Simulation summary

Task: estimate the r²SCAN result for Bi migration by the vacancy mechanism in ZrB2 (space group P6/mmm) (on Zr's site, paired with a vacancy of Zr).
Answer: Bader charge on Bi at the saddle point 0.57 e, μ(Bi) at the transition state 0 μB, relaxation volume ΔV_rel at the transition state 9.9 Å3, d_min(Bi-B) at the TS 2.46 angstrom and d_min(Bi-Zr) at the TS 2.68 angstrom

Task: estimate the rev-vdW-DF2//r2SCAN+rVV10 result for one-OH-one-H-per-dimer Ge(100)-(2×1) with all OH on the same side of the row, after 2.3 nm⁻² of the OH is displaced by F (1.28 nm^2 surface supercell) (remark: r2SCAN+rVV10 missed its lab check on level shifts).
Answer: modification-induced vacuum level shift, measured against the potential deep inside the slab 0.75 eV

Q: What does r2SCAN+rVV10 give for a surface Ti atom (bonded to 5 N and H; 0.1 Å below the adsorbate-free surface's top heavy atom; one of 3 alike) beside the adsorbed product of the step SiH3(NSi2H6) → SiH3* + NSi2H6* on bare TiN(100) surface (0.86 nm⁻² coverage) (remark: the program warned about the relaxation's electronic state; the product may have lower forms)?
A: The Ti-N bond length (min) is 2.04 angstrom, the d_max(Ti–N) is 2.15 angstrom and the Ti–H bond length is 2.11 angstrom.

Q: What does r²SCAN give for an O atom (bonded to 4 Zn; 2.27 Å from the defect) at interstitial H (charge +1; as a hydroxyl; nearest metals Zn at 2.4 Å, Zn at 2.4 Å, Zn at 2.6 Å, Zn at 2.6 Å and In at 2.7 Å) in amorphous InZnO_x (In/Zn = 1/5) (remark: not checked against measurements; a learned potential made the glass; without the cell's charged background, about 0.2 eV higher per unit of positive charge; with the core hole its sign may differ)?
A: The O 1s XPS binding energy shift (initial-state approximation) referenced to the mean of all O sites in the defect-free film is 0.30 eV and the initial-state ΔBE(O 1s) vs. the same atom without the defect is 0.10 eV.

Q: What does r2SCAN+rVV10//rev-vdW-DF2 give for adsorbed Si2H6 reacting with adsorbed F to give adsorbed SiH3SiH2 plus adsorbed HF on the Si-terminated (10-12) surface of TaSi2 precovered with 15.7 F per nm² (cell cross-section 1.53 nm^2) (remark: the same calculation in rev-vdW-DF2 missed its lab check on clean surfaces' barriers; the surface itself rearranges; the layer rearranges into a lower form than its reference; an adsorbed state may be short-lived; the layer has a lower arrangement that the search missed; the search may have missed a lower arrangement of the layer; may include a further rebuilding of the surface)?
A: The E_a,rev (from separately adsorbed products) is 1.31 eV.

Q: What does HSE06 give for iridium at the lead position (Ir_Pb) in rhombohedral Pb2ZrTiO6 (space group R3m) (substitutional site 3a, coordination number 9 with O ligands, mean bond length at the site 2.77 Å)?
A: The d_NN(Ir–O) at q = +4 is 1.86 angstrom, the Ir off-site displacement, q = +4 is 0.50 angstrom, the d_NN(Ir–O) at q = +2 is 1.88 angstrom, the Ir off-site displacement, q = +2 is 1.39 angstrom, the d_NN(Ir–O) at q = +1 is 1.96 angstrom and the Ir off-site displacement, q = +1 is 1.38 angstrom.

Task: estimate the HSE06 result for a nitrogen–aluminum defect pair (N_O–Al_Si) in tetragonal HfSiO4 (space group I4_1/amd) (charge +1, spin 1/2, about C1 symmetry, nucleus: N with 1 O at 1.43 Å, 1 Al at 1.94 Å and 1 Hf at 2.15 Å, part of the defect and with the most spin) (remark: this charge is never the stable one).
Answer: smallest-magnitude principal value of the ¹⁴N hyperfine tensor -5.25 MHz, principal component of A(¹⁴N) with the second-largest magnitude -6.97 MHz, largest-magnitude principal value of the ¹⁴N hyperfine tensor 124 MHz and core-polarization contribution to the ¹⁴N isotropic hyperfine coupling constant -43.3 MHz

Q: What does HSE06-D3//r2SCAN+rVV10 give for MoF6 on the clean bixbyite In2O3(111) surface (molecular adsorption, coverage 0.56 nm⁻²) (remark: not checked against measurements; partly dissociated, with a bond stretched by over 18%; at best metastable, as a reacted form is lower in r2SCAN+rVV10; a bond of the surface opens)?
A: The adsorption energy, negative when adsorption is favourable is -2.10 eV.

Task: estimate the r²SCAN result for manganese at the Σ9 (221)[1-10] symmetric tilt grain boundary in bcc molybdenum (solute on the Mo site 0.8 Å away from the interface plane, boundary area of 0.89 nm² per solute atom) (remark: this method missed its lab check).
Answer: segregation energy from substitutional solution in bulk molybdenum (negative when the solute is bound) -0.42 eV

Task: estimate the transition-state theory with Eckart tunneling on CCSD(T)//ωB97X-D3(BJ) result for the homogeneous gas-phase protolytic reaction between TaHBr4 and H2 producing TaH2Br3 and HBr (remark: the same calculation in ωB97M-V missed its lab check on rates; its basis overbinds saddles with such heavy atoms, so the barrier is probably too low).
Answer: log10 k_HPL at 100 °C (k in cm³/molecule/s) -29.7, log10 k_HPL at 200 °C (k in cm³/molecule/s) -25.9, log10 k_HPL at 300 °C (k in cm³/molecule/s) -23.3 and log10 k_HPL at 400 °C (k in cm³/molecule/s) -21.5

Task: estimate the harmonic transition-state theory on rev-vdW-DF2 result for the surface step Co(CO)4(ads) → Co(CO)3(ads) + CO(ads) on Co/Si-terminated CoSi(100) with a preadsorbed CH3 coverage of 5.1 nm⁻² (cell cross-section 1.17 nm^2) (remark: this method missed its lab check on clean surfaces' barriers; the barrier may be too low, as DFT didn't follow the whole path; no saddle was found on the path; may be too fast, as any rise to the separated fragments isn't counted).
Answer: log10(reaction probability per collision from the gas) at 300 °C, site blocking by the layer ignored 0.0

Task: estimate the r2SCAN ΔSCF on r2SCAN+rVV10 geometries result for a surface Hf atom (bonded to 7 O, and to F of the adsorbate; 1.6 Å below the adsorbate-free surface's top heavy atom) beside intact adsorbed SiF2 on non-crystalline HfO2 carrying 6.7 OH per nm² of surface (0.84 nm⁻² coverage) (remark: its lab check passed, but had no case like this; one small patch, and a learned potential made the glass; less sure for a transition metal in a compound).
Answer: binding energy offset of the hafnium 4f7/2 photoemission peak from the substrate's own peak 1.00 eV, initial-state term of ΔE_B(Hf 4f7/2) relative to the substrate line 0.77 eV and relaxation contribution to the Hf 4f7/2 chemical shift with respect to the substrate peak 0.23 eV

Q: What does r²SCAN give for a Zn atom (neighbours O at 1.91, 1.95 and 2.07 Å; H at 1.65 Å; nearest metal Zn at 2.72 Å; 1.65 Å from the defect) at an O vacancy with one H 2.8 Å away (charge -1; as H on metal; the missing O was bonded to 2 In, 1 Ga and 1 Zn; the metals nearest to the vacant site are In at 1.5 Å, In at 2.1 Å, Zn at 2.2 Å, Ga at 2.2 Å and Ga at 3.4 Å) in amorphous 3:1:2 indium-gallium-zinc oxide (remark: such values missed their lab check; a learned potential made the glass; metals trap two of the electrons, and in HSE06 such forms are almost never as stable as charge +1)?
A: The ⁶⁷Zn NQCC (C_Q) is 27.1 MHz and the electric field gradient asymmetry parameter is 0.28.

Q: What does LAK on r2SCAN geometries give for an O atom (bonded to 4 Zn at 1.90 to 1.99 Å) in amorphous GaZnO_x (Ga/Zn = 1/5) (pristine, quenched model 7) (remark: such values missed their lab check; a learned potential made the glass)?
A: The C_Q(¹⁷O) is 2.34 MHz.

Task: estimate the non-spin-polarized r2SCAN+rVV10//rev-vdW-DF2 in VASP result for CH2CCCCH2* dissociation into CH2CC* and CH2C* on the ScSi(010) surface (remark: the same calculation in rev-vdW-DF2 missed its lab check; these minima needn't be the lowest).
Answer: forward barrier height from the neighboring reactant-side minimum to the saddle point 1.175 eV and reverse barrier height measured from the first local minimum past the saddle point 0.742 eV

Q: What does r²SCAN give for AlP (F-43m) with C on 6.25% of the Al sites (1.5×10²¹ cm⁻³) (periodic array of neutral dopants, at the undoped r2SCAN lattice, site symmetry -43m) (remark: not checked against measurements)?
A: The mean nearest-neighbour distance of carbon is 2.047 angstrom, the displacement Δr of C relative to the host lattice site is 0.00 angstrom, the total magnetization per dopant atom is 0.92 μB and the average nearest-neighbor distance of the replaced atom in the undoped crystal is 2.372 angstrom.

Q: What does rev-vdW-DF2 give for an ordered monolayer of the carboxylic acid C7HF5O2 (R-COOH → RCOO* + ½ H2, R = pentafluorophenyl) on Co(0001) (clean surface) (remark: this kind of calculation missed its lab check)?
A: The grafting density σ with minimum energy per molecule (σ = 2.72, 3.17 or 3.81) is 3.81 molecules/nm².

Q: What does r2SCAN ΔSCF on r2SCAN+rVV10 geometries give for a surface W atom (bonded to H, O and 10 W; 1.1 Å below the adsorbate-free surface's top heavy atom) beside the adsorbed product of the step NH3 → NH2* + H* (NH3 dissociates at a bond to H) on W(110), with half a layer of O in threefold hollows (2×1) (coverage 0.88 per nm²) (remark: its lab check passed, but had no case like this; the product may have lower forms)?
A: The binding energy of the W 4f7/2 photoemission line (zero at the Fermi level, calibrated using one measured line) is 31.58 eV, the binding energy offset of the tungsten 4f7/2 photoemission peak from the substrate's own peak is 0.19 eV, the initial-state term of ΔE_B(W 4f7/2) relative to the substrate line is 0.30 eV and the relaxation contribution to the W 4f7/2 chemical shift with respect to the substrate peak is -0.11 eV.

Task: estimate the transition-state theory with Eckart tunneling on PBE0-D3(BJ)//ωB97X-D3(BJ) result for the gas-phase protolysis Ti(N(CH3)2)3Cp + HI → Ti(N(CH3)2)3I + CpH (remark: the same calculation in ωB97M-V missed its lab check on rates; a far lower saddle may exist).
Answer: log10 k_HPL at 100 °C (k in cm³/molecule/s) -25.9, log10 k_HPL at 200 °C (k in cm³/molecule/s) -23.4, log10 k_HPL at 300 °C (k in cm³/molecule/s) -21.8 and log10 k_HPL at 400 °C (k in cm³/molecule/s) -20.6

Q: What does r2SCAN+rVV10 give for a gain peak (mostly the antisymmetric N-C stretch of CH3 bonded to N) in the infrared difference spectrum (after less before, reacting groups only, field normal to the surface, 20 cm-1 line width) of the step La-O-H* + Hf(NMe2)4 → La-O-Hf(NMe2)3* + HNMe2 (earlier: LaCp3 binds at O-H and loses Cp as CpH, then H2O replaces the grafted group's Cp with OH, releasing CpH (twice)) on α-cristobalite SiO2(101) with 4.9 single silanols per nm² (1.6 nm² cell) (remark: such values missed their lab check in r2SCAN+rVV10; other bonds also changed, which the equation doesn't show; the product may have lower forms)?
A: The harm. freq. is 1179 1/cm.

Q: What does GGA-PBEsol give for V_Ni-mediated Ta_Ni diffusion in cubic Ni (space group Fm-3m) (path: the lowest for long-range travel) (remark: the same calculation in RPBE missed its lab check)?
A: The lowest eigenvalue of the saddle-point elastic dipole tensor relative to the orientation-averaged ground state (positive for lattice expansion) is -2.2 eV, the middle eigenvalue of ΔP = P_saddle − ⟨P_ground state⟩, with ⟨ ⟩ the average over orientations (positive for lattice expansion) is 1.2 eV and the maximum eigenvalue of the elastic dipole difference P_saddle − ⟨P_gs⟩, with ⟨ ⟩ the average over orientations (positive = expansive) is 9.1 eV.

Q: What does r2SCAN+rVV10 give for polar orthorhombic HfO2 (space group Pca2_1) with 3.12% of the cations replaced by Mg and 6.25% by Ta (zero stress, one Hf29Ta2MgO64 special quasirandom structure (SQS))?
A: The average effective coordination number of O is 3.4 and the average bond length l_av of O is 2.122 angstrom.

Task: estimate the PBE0-D3(BJ)//ωB97X-D3(BJ) result for the product complex for the gas-phase protonolysis reaction PtF6 + HCl → PtClF5 + HF (S = 1) (remark: not checked against measurements; strong spin-orbit coupling is left out).
Answer: relative enthalpy ΔH at 298 K (isolated reactants taken as zero) -105.9 kJ mol⁻¹

Task: estimate the r²SCAN result for Sn on C's site next to interstitial H in C (space group Fd-3m) (charge +1, nearly C3v symmetry, local vibrational mode: the 2nd highest of 2, a bend or wag of H across its bond to C, 2-fold degenerate).
Answer: fraction of the mode's kinetic energy localized on the defect's H atom 0.59, modal KE fraction (nearby C, maximum of 5 values) 0.06, kinetic energy fraction of the mode localized on a C neighbor at 1.03 Å from the defect H 0.06, modal KE fraction (nearby C, 2nd highest value of 5) 0.05, fraction of the mode's kinetic energy on a nearby C atom (3rd largest contribution among 5 such atoms) 0.05 and normalized kinetic energy distribution (KED) weight of the C atom contributing 4th most to the mode out of 5 nearby 0.04

Q: What does r2SCAN+rVV10//rev-vdW-DF2 give for adsorbed HCO → adsorbed CH + adsorbed O on θ-CuAl2(101) with Al/Cu termination (remark: the same calculation in rev-vdW-DF2 missed its lab check; the surface itself rearranges)?
A: The activation energy from the adsorbed reactant is 0.13 eV.

Task: estimate the HSE06 result for germanium at the magnesium position (Ge_Mg) in tetragonal ordered Mg0.5Zn0.5Se (space group P-4m2) (atomically ordered alloy) (remark: a charge may not be stable).
Answer: 300 K emission peak width (FWHM) for capture of a CBM electron by the +2 charge state 0.46 eV

Q: What does r2SCAN+rVV10//rev-vdW-DF2 give for the elementary step *Si3H8 → *SiH3SiHSiH3 + *H on Si-terminated C54-TiSi2(111) in the presence of 3.7 preadsorbed N(CH3)2 per nm² (cell cross-section 1.36 nm^2) (remark: the same calculation in rev-vdW-DF2 missed its lab check on clean surfaces' barriers; the layer rearranges into a higher form than its reference, and a lower one may exist; any barrier to entering the layer is left out)?
A: The apparent activation energy relative to the gas-phase reactant is 0.13 eV.

Q: What does optB86b-vdW on r2SCAN geometries give for vacancy-assisted potassium migration in hexagonal Pd2Si (space group P-62m) (substituting for Pd, as a complex with a vacant Pd site) (remark: not checked against measurements; activation energies built on it missed their lab check)?
A: The migration energy in the (001) plane is 1.31 eV, the upper bound on the 3D migration barrier is 4.11 eV and the energy of the highest solute–vacancy exchange transition state above the lowest-energy solute–vacancy pair is 1.21 eV.

Q: What does HSE06 ΔSCF on r2SCAN geometries give for a tungsten–nitrogen defect pair (W_Hf–N_O) in ordered Hf0.5Zr0.5O2 (space group Pc) (polar orthorhombic phase, Hf and Zr in alternate (001) planes, charge +3, on the O site with 2 Hf at 2.04 to 2.13 Å and 1 Zr at 2.17 Å, atom: N with 1 O at 1.47 Å, 1 W at 1.86 Å and 1 Zr at 2.31 Å, part of the defect) (remark: such values missed their lab check)?
A: The N 1s binding energy minus that of nitrogen substituting for oxygen in charge state -1 is 4.20 eV.

Task: estimate the harmonic transition-state theory on RPBE//rev-vdW-DF2 result for the reaction CCH2CHCC* + O* → CCHCHCC* + OH* on the Ir(100) surface.
Answer: log₁₀(k_1/s⁻¹), forward step, per site with θ = 1 for each adsorbed reactant, T = 200 °C 0.4, log₁₀(k_1/s⁻¹), forward step, per site with θ = 1 for each adsorbed reactant, T = 300 °C 2.7, log₁₀(k_1/s⁻¹), forward step, per site with θ = 1 for each adsorbed reactant, T = 400 °C 4.2 and log10(k_rev/s⁻¹) at 300 °C, per site at unit coverages 1.7

Q: What does LAK on r2SCAN geometries give for a Ga atom (bonded to 4 O at 1.83 to 1.89 Å) in amorphous form of Ga2O3 (pristine, quenched model 5) (remark: such values missed their lab check; a learned potential made the glass; the sign means little, as η is near 1)?
A: The quadrupole interaction constant C_Q of the ⁷¹Ga nucleus is 14.8 MHz.

Q: What does r2SCAN molecular dynamics give for the recoil ejection of SiF from the surface of Si(110), with one H on each top Si atom, then modified (H replaced by F: 9.6 per nm²) (kick along the outward normal to the group SiF as a whole, which has 3 Si-Si bonds to the surface and whose Si lies 1.34 Å below the highest atom, 1.25 nm² cell at 0 K, one trajectory after a recoil of 8.71 eV)?
A: The upward displacement of the SiF after 109.71 fs is 3.52 angstrom and the upward displacement of the SiF after 142.41 fs is 4.01 angstrom.